formula & case & functional & calculated lowest direct band-gap energy E_dir [eV] & experimental value \\
\hline
cubic AlP & (001) in-plane biaxial strain of +1.6% & DFT-LDA & 2.630 & unstrained AlP (cubic, F-43m): smallest direct gap 3.6 eV (4.2 K, at Γ point) \\